Relaxed structures from a DFT study of Sn on W's site at the ⟨100⟩ edge dislocation in W (Im-3m)

They can include metastable forms and reference structures, such as a clean host or a free molecule. Learned potentials proposed many of the starting structures, and made any amorphous part.

The defect in the dipole's cell (SnW587), relaxed in PBEsol with the first 374 atoms held:
588
Lattice="33.445 0 0 0.0809 31.2054 2.2307 0 0 8.9226" pbc="T T T"
W 2.45 0.112 2.232
W 5.795 0.27 2.232
W 12.425 0.322 2.232
W 9.115 0.389 2.233
W 17.658 2.068 2.232
W 0.664 2.185 2.232
W 3.999 2.333 2.232
W 14.274 2.309 2.232
W 7.396 2.539 2.232
W 10.779 2.627 2.232
W 19.402 4.161 2.232
W 29.096 4.163 2.231
W 16.137 4.323 2.232
W 32.348 4.284 2.231
W 2.171 4.414 2.232
W 12.809 4.541 2.233
W 5.481 4.56 2.232
W 8.957 4.834 2.232
W 21.084 6.326 2.231
W 24.266 6.288 2.231
W 27.449 6.329 2.231
W 17.896 6.437 2.232
W 30.641 6.422 2.231
W 0.392 6.541 2.232
W 14.69 6.59 2.232
W 3.595 6.667 2.232
W 11.393 6.681 2.233
W 6.807 6.814 2.232
W 22.718 8.534 2.231
W 25.854 8.534 2.232
W 19.59 8.608 2.232
W 28.993 8.598 2.231
W 16.487 8.743 2.232
W 32.126 8.707 2.232
W 1.792 8.837 2.232
W 13.454 8.913 2.232
W 4.85 8.987 2.232
W 7.802 9.185 2.233
W 10.563 9.183 2.232
W 21.205 10.814 2.231
W 24.3 10.77 2.231
W 27.401 10.803 2.231
W 18.135 10.932 2.232
W 30.495 10.9 2.231
W 0.12 11.032 2.232
W 15.109 11.109 2.232
W 3.159 11.185 2.232
W 12.132 11.34 2.232
W 6.156 11.366 2.233
W 9.147 11.52 2.232
W 22.769 13.034 2.231
W 25.846 13.027 2.231
W 19.71 13.134 2.232
W 28.918 13.105 2.231
W 31.969 13.237 2.232
W 16.683 13.304 2.232
W 1.557 13.392 2.232
W 13.679 13.516 2.232
W 4.576 13.559 2.232
W 7.603 13.698 2.233
W 10.657 13.694 2.232
W 33.437 15.603 2.232
W 15.21 15.702 2.232
W 3.022 15.76 2.233
W 6.063 15.893 2.233
W 9.124 15.944 2.233
W 12.184 15.875 2.233
W 1.46 17.969 2.232
W 4.512 18.101 2.233
W 13.72 18.072 2.232
W 7.584 18.179 2.233
W 10.661 18.172 2.233
W 2.935 20.306 2.233
W 6.028 20.403 2.233
W 9.13 20.437 2.233
W 12.224 20.392 2.233
W 4.436 22.608 2.233
W 7.576 22.673 2.232
W 10.712 22.672 2.233
W 2.789 24.784 2.233
W 5.981 24.877 2.233
W 9.164 24.918 2.233
W 12.345 24.88 2.233
W 4.334 27.044 2.233
W 7.571 27.131 2.233
W 10.794 27.138 2.233
W 2.628 29.161 2.232
W 5.926 29.295 2.233
W 12.462 29.318 2.232
W 9.198 29.371 2.233
W 0.782 0.036 4.463
W 4.119 0.189 4.463
W 14.101 0.205 4.463
W 7.46 0.346 4.463
W 10.766 0.388 4.463
W 32.454 2.115 4.462
W 15.971 2.182 4.463
W 2.324 2.257 4.463
W 5.684 2.424 4.463
W 12.457 2.529 4.462
W 9.075 2.605 4.463
W 21.022 4.102 4.462
W 27.475 4.113 4.462
W 17.77 4.238 4.462
W 30.719 4.221 4.462
W 0.532 4.348 4.462
W 14.488 4.428 4.463
W 3.808 4.481 4.462
W 7.179 4.674 4.463
W 10.594 4.912 4.462
W 22.674 6.297 4.462
W 25.855 6.3 4.462
W 19.489 6.374 4.462
W 29.042 6.37 4.462
W 16.29 6.512 4.463
W 32.237 6.48 4.462
W 1.988 6.603 4.462
W 5.187 6.731 4.463
W 13.061 6.655 4.463
W 8.479 6.904 4.462
W 24.284 8.525 4.462
W 21.151 8.563 4.462
W 27.423 8.559 4.462
W 30.56 8.65 4.462
W 18.032 8.67 4.462
W 0.24 8.77 4.463
W 14.951 8.826 4.463
W 3.329 8.908 4.463
W 11.968 9.009 4.462
W 6.335 9.067 4.464
W 9.197 9.36 4.463
W 22.75 10.782 4.462
W 25.85 10.777 4.462
W 28.95 10.845 4.462
W 19.666 10.865 4.462
W 16.614 11.014 4.463
W 32.033 10.962 4.462
W 1.644 11.107 4.463
W 13.614 11.212 4.463
W 4.661 11.273 4.463
W 7.637 11.475 4.463
W 10.658 11.481 4.463
W 24.307 13.019 4.462
W 21.236 13.073 4.462
W 27.384 13.057 4.462
W 18.192 13.211 4.462
W 30.446 13.166 4.462
W 0.043 13.313 4.463
W 15.179 13.408 4.463
W 3.068 13.475 4.463
W 6.085 13.639 4.463
W 12.176 13.619 4.463
W 9.13 13.722 4.463
W 31.923 15.524 4.463
W 16.715 15.603 4.463
W 1.507 15.683 4.463
W 4.54 15.831 4.463
W 13.7 15.797 4.463
W 7.59 15.933 4.464
W 10.656 15.926 4.463
W 33.387 17.894 4.463
W 2.984 18.04 4.463
W 15.238 17.995 4.463
W 12.194 18.133 4.463
W 6.046 18.15 4.464
W 9.123 18.187 4.464
W 1.396 20.244 4.463
W 13.764 20.341 4.463
W 4.48 20.361 4.463
W 7.579 20.429 4.463
W 10.68 20.424 4.464
W 2.869 22.557 4.463
W 6.007 22.647 4.463
W 12.279 22.643 4.463
W 9.146 22.681 4.463
W 4.387 24.836 4.464
W 7.574 24.906 4.463
W 10.756 24.91 4.463
W 2.711 26.986 4.463
W 5.955 27.093 4.463
W 9.185 27.148 4.463
W 12.408 27.104 4.463
W 0.975 29.091 4.463
W 4.28 29.231 4.463
W 14.113 29.237 4.463
W 7.566 29.345 4.463
W 10.829 29.363 4.463
W 2.45 0.112 6.693
W 5.795 0.27 6.694
W 12.425 0.322 6.694
W 9.115 0.389 6.694
W 17.658 2.068 6.693
W 0.664 2.185 6.693
W 3.999 2.333 6.693
W 14.274 2.309 6.694
W 7.396 2.539 6.694
W 10.779 2.627 6.694
W 19.402 4.161 6.693
W 29.096 4.163 6.693
W 16.137 4.323 6.693
W 32.348 4.284 6.693
W 2.171 4.414 6.693
W 12.809 4.541 6.694
W 5.481 4.56 6.694
W 8.957 4.834 6.694
W 21.084 6.326 6.693
W 24.266 6.288 6.693
W 27.449 6.329 6.693
W 17.896 6.437 6.693
W 30.641 6.422 6.693
W 0.392 6.541 6.693
W 14.69 6.59 6.693
W 3.595 6.667 6.693
W 11.393 6.681 6.694
W 6.807 6.814 6.693
W 22.718 8.534 6.693
W 25.854 8.534 6.693
W 19.59 8.608 6.693
W 28.993 8.598 6.693
W 16.487 8.743 6.693
W 32.126 8.707 6.693
W 1.792 8.837 6.693
W 13.454 8.913 6.693
W 4.85 8.987 6.694
W 7.802 9.185 6.694
W 10.563 9.183 6.694
W 21.205 10.814 6.693
W 24.3 10.77 6.692
W 27.401 10.803 6.693
W 18.135 10.932 6.693
W 30.495 10.9 6.693
W 0.12 11.032 6.693
W 15.109 11.109 6.693
W 3.159 11.185 6.693
W 12.132 11.34 6.693
W 6.156 11.366 6.694
W 9.147 11.52 6.694
W 22.769 13.034 6.693
W 25.846 13.027 6.693
W 19.71 13.134 6.693
W 28.918 13.105 6.693
W 31.969 13.237 6.693
W 16.683 13.304 6.693
W 1.557 13.392 6.693
W 13.679 13.516 6.694
W 4.576 13.559 6.694
W 7.603 13.698 6.694
W 10.657 13.694 6.694
W 33.437 15.603 6.694
W 15.21 15.702 6.693
W 3.022 15.76 6.694
W 6.063 15.893 6.694
W 9.124 15.944 6.694
W 12.184 15.875 6.694
W 1.46 17.969 6.694
W 4.512 18.101 6.694
W 13.72 18.072 6.694
W 7.584 18.179 6.694
W 10.661 18.172 6.694
W 2.935 20.306 6.694
W 6.028 20.403 6.694
W 9.13 20.437 6.694
W 12.224 20.392 6.694
W 4.436 22.608 6.694
W 7.576 22.673 6.694
W 10.712 22.672 6.694
W 2.789 24.784 6.694
W 5.981 24.877 6.694
W 9.164 24.918 6.694
W 12.345 24.88 6.694
W 4.334 27.044 6.694
W 7.571 27.131 6.694
W 10.794 27.138 6.694
W 2.628 29.161 6.694
W 5.926 29.295 6.694
W 12.462 29.318 6.694
W 9.198 29.371 6.694
W 0.782 0.036 8.924
W 4.119 0.189 8.924
W 14.101 0.205 8.925
W 7.46 0.346 8.925
W 10.766 0.388 8.925
W 32.454 2.115 8.924
W 15.971 2.182 8.924
W 2.324 2.257 8.924
W 5.684 2.424 8.925
W 12.457 2.529 8.924
W 9.075 2.605 8.925
W 21.022 4.102 8.924
W 27.475 4.113 8.924
W 17.77 4.238 8.924
W 30.719 4.221 8.924
W 0.532 4.348 8.924
W 14.488 4.428 8.925
W 3.808 4.481 8.924
W 7.179 4.674 8.924
W 10.594 4.912 8.924
W 22.674 6.297 8.924
W 25.855 6.3 8.924
W 19.489 6.374 8.924
W 29.042 6.37 8.923
W 16.29 6.512 8.924
W 32.237 6.48 8.924
W 1.988 6.603 8.924
W 5.187 6.731 8.925
W 13.061 6.655 8.925
W 8.479 6.904 8.924
W 24.284 8.525 8.924
W 21.151 8.563 8.924
W 27.423 8.559 8.924
W 30.56 8.65 8.924
W 18.032 8.67 8.924
W 0.24 8.77 8.924
W 14.951 8.826 8.924
W 3.329 8.908 8.924
W 11.968 9.009 8.924
W 6.335 9.067 8.925
W 9.196 9.36 8.925
W 22.75 10.782 8.924
W 25.85 10.777 8.924
W 28.95 10.845 8.924
W 19.666 10.865 8.924
W 16.614 11.014 8.925
W 32.033 10.962 8.924
W 1.644 11.107 8.925
W 13.614 11.212 8.924
W 4.661 11.273 8.925
W 7.637 11.475 8.925
W 10.658 11.481 8.925
W 24.307 13.019 8.924
W 21.236 13.073 8.924
W 27.384 13.057 8.924
W 18.192 13.211 8.924
W 30.446 13.166 8.924
W 0.043 13.313 8.925
W 15.179 13.408 8.924
W 3.068 13.475 8.924
W 6.085 13.639 8.925
W 12.176 13.619 8.925
W 9.13 13.722 8.925
W 31.923 15.524 8.924
W 16.715 15.603 8.924
W 1.507 15.683 8.924
W 4.54 15.831 8.924
W 13.7 15.797 8.924
W 7.59 15.933 8.924
W 10.656 15.926 8.924
W 33.387 17.894 8.923
W 2.984 18.04 8.924
W 15.238 17.995 8.924
W 12.194 18.133 8.924
W 6.046 18.15 8.924
W 9.123 18.187 8.924
W 1.396 20.244 8.924
W 13.764 20.341 8.924
W 4.48 20.361 8.924
W 7.579 20.429 8.924
W 10.68 20.424 8.924
W 2.869 22.557 8.924
W 6.007 22.647 8.924
W 12.279 22.643 8.924
W 9.146 22.681 8.924
W 4.387 24.836 8.924
W 7.574 24.906 8.924
W 10.756 24.91 8.924
W 2.711 26.986 8.924
W 5.955 27.093 8.924
W 9.185 27.148 8.924
W 12.408 27.104 8.924
W 0.975 29.091 8.924
W 4.28 29.231 8.924
W 14.113 29.237 8.924
W 7.566 29.345 8.924
W 10.829 29.363 8.924
W 15.819 0.064 2.232
W 24.236 1.844 2.231
W 20.967 1.904 2.231
W 27.505 1.908 2.231
W 30.799 2.042 2.232
W 22.638 4.073 2.231
W 25.862 4.077 2.231
W 21.247 15.331 2.232
W 24.307 15.26 2.231
W 27.369 15.31 2.231
W 30.409 15.444 2.232
W 18.22 15.503 2.232
W 22.775 17.511 2.231
W 25.831 17.501 2.232
W 28.858 17.641 2.231
W 19.753 17.688 2.231
W 31.875 17.813 2.232
W 16.748 17.901 2.232
W 24.294 19.678 2.234
W 27.284 19.828 2.235
W 21.305 19.857 2.229
W 30.277 20.016 2.232
W 18.323 20.092 2.232
W 33.312 20.175 2.232
W 15.295 20.274 2.232
W 22.882 21.999 2.224
W 28.598 22.215 2.232
W 19.981 22.281 2.232
W 31.644 22.369 2.233
W 1.305 22.5 2.233
W 16.944 22.461 2.231
W 13.84 22.599 2.232
W 26.63 24.393 2.231
W 29.845 24.536 2.231
W 18.737 24.612 2.231
W 33.04 24.667 2.234
W 15.536 24.77 2.232
W 24.33 26.398 2.246
W 27.944 26.629 2.234
W 20.642 26.657 2.249
W 31.255 26.792 2.233
W 1.081 26.924 2.232
W 17.305 26.883 2.232
W 14.031 27.046 2.231
W 22.623 28.638 2.244
W 25.998 28.65 2.226
W 19.167 28.906 2.234
W 29.418 28.865 2.232
W 32.76 29.021 2.232
W 15.776 29.137 2.232
W 24.311 30.83 2.229
W 20.993 30.919 2.235
W 27.624 30.923 2.229
W 17.604 31.146 2.233
W 30.973 31.091 2.232
W 25.668 21.995 2.251
W 21.989 24.456 2.272
W 22.604 1.857 4.463
W 25.867 1.86 4.463
W 19.314 1.98 4.46
W 29.148 1.971 4.462
W 24.249 4.063 4.462
W 22.774 15.278 4.462
W 25.84 15.269 4.462
W 19.73 15.408 4.462
W 28.891 15.371 4.462
W 24.303 17.479 4.462
W 21.257 17.584 4.462
W 27.348 17.56 4.462
W 30.365 17.727 4.462
W 18.252 17.796 4.462
W 22.783 19.721 4.463
W 25.798 19.724 4.462
W 28.778 19.925 4.462
W 19.819 19.983 4.462
W 31.789 20.1 4.462
W 16.816 20.19 4.463
W 24.238 21.858 4.463
W 27.101 22.119 4.462
W 21.464 22.161 4.463
W 30.101 22.298 4.462
W 18.478 22.373 4.462
W 33.19 22.437 4.463
W 15.398 22.536 4.463
W 24.928 24.321 4.464
W 20.361 24.52 4.462
W 28.207 24.467 4.462
W 31.433 24.604 4.463
W 1.189 24.728 4.463
W 17.142 24.693 4.462
W 13.941 24.834 4.463
W 22.691 26.395 4.462
W 26.206 26.544 4.462
W 29.604 26.718 4.462
W 18.965 26.778 4.462
W 32.893 26.86 4.463
W 15.665 26.969 4.463
W 24.323 28.62 4.461
W 20.939 28.728 4.462
W 27.727 28.773 4.462
W 31.096 28.946 4.462
W 17.463 29.026 4.462
W 22.657 30.852 4.462
W 25.966 30.858 4.462
W 19.317 31.02 4.462
W 29.301 31.01 4.462
W 32.643 31.168 4.462
W 15.819 0.063 6.694
W 24.237 1.844 6.692
W 20.967 1.905 6.693
W 27.504 1.907 6.693
W 30.798 2.041 6.693
W 22.638 4.074 6.693
W 25.862 4.076 6.693
W 21.247 15.331 6.693
W 24.307 15.26 6.693
W 27.369 15.31 6.693
W 30.409 15.444 6.693
W 18.22 15.503 6.694
W 22.775 17.511 6.694
W 25.831 17.501 6.692
W 28.858 17.641 6.693
W 19.752 17.688 6.693
W 31.875 17.813 6.692
W 16.748 17.901 6.693
W 24.294 19.678 6.69
W 27.284 19.829 6.689
W 21.305 19.857 6.696
W 30.277 20.016 6.693
W 18.323 20.092 6.693
W 33.312 20.175 6.693
W 15.295 20.274 6.693
W 22.881 21.999 6.701
W 25.667 21.996 6.673
W 28.598 22.215 6.692
W 19.981 22.281 6.692
W 31.644 22.368 6.693
W 1.305 22.5 6.693
W 16.943 22.461 6.694
W 13.84 22.599 6.693
W 26.631 24.394 6.693
W 21.99 24.458 6.65
W 29.845 24.536 6.694
W 18.737 24.612 6.695
W 33.039 24.667 6.691
W 15.536 24.77 6.693
W 24.332 26.401 6.677
W 27.946 26.629 6.69
W 20.641 26.657 6.676
W 31.255 26.792 6.692
W 1.081 26.924 6.693
W 17.306 26.883 6.693
W 14.03 27.046 6.694
W 22.622 28.638 6.68
W 25.999 28.651 6.697
W 19.167 28.907 6.69
W 29.418 28.865 6.693
W 32.76 29.021 6.693
W 15.776 29.137 6.693
W 24.311 30.83 6.694
W 20.993 30.92 6.689
W 27.624 30.923 6.695
W 17.603 31.146 6.692
W 30.973 31.091 6.693
W 22.604 1.857 8.923
W 25.867 1.86 8.923
W 19.313 1.98 8.926
W 29.147 1.971 8.924
W 24.249 4.062 8.923
W 22.773 15.278 8.924
W 25.841 15.269 8.923
W 19.73 15.409 8.924
W 28.892 15.371 8.923
W 24.302 17.479 8.923
W 21.257 17.586 8.924
W 27.35 17.559 8.923
W 30.366 17.73 8.924
W 18.251 17.798 8.924
W 22.79 19.727 8.924
W 25.804 19.71 8.923
W 28.775 19.932 8.923
W 19.821 19.989 8.924
W 31.79 20.098 8.924
W 16.816 20.191 8.924
W 24.302 21.837 8.924
W 27.114 22.122 8.923
W 21.476 22.167 8.924
W 30.115 22.291 8.924
W 18.478 22.372 8.924
W 33.194 22.438 8.924
W 15.398 22.538 8.924
W 20.355 24.515 8.924
Sn 24.267 24.487 8.92
W 28.257 24.457 8.924
W 31.44 24.602 8.924
W 1.192 24.728 8.924
W 17.146 24.695 8.924
W 13.942 24.834 8.924
W 22.358 26.535 8.923
W 26.264 26.497 8.923
W 29.613 26.72 8.924
W 18.974 26.78 8.924
W 32.894 26.858 8.924
W 15.667 26.969 8.924
W 24.303 28.6 8.923
W 20.886 28.775 8.923
W 27.719 28.759 8.923
W 31.095 28.948 8.924
W 17.467 29.026 8.924
W 22.656 30.849 8.923
W 25.962 30.851 8.923
W 19.304 31.032 8.924
W 29.299 31.009 8.924
W 32.642 31.168 8.924
